Computed values

Formula	Case	Method	Remark	Transition-state energy (relative to the separated reactants) [eV]	Activation barrier (from the adsorbed state) [eV]
amorphous SiO2 film surface with an areal OH density of 4.1/nm²	reaction MoF6 → MoF5* + F* at a full inhibitor layer of trimethoxy(propyl)silane (bound by Si(nPr)(OMe)3 + H* → SiC5H13O2* + CH4O; 2.8 per nm²), less one molecule per cell,, supercell area of 1.45 nm²	r²SCAN+rVV10	not checked against measurements; an unconfirmed saddle; one patch of a glass that a learned potential made; the slab has a lower form	0.16	0.74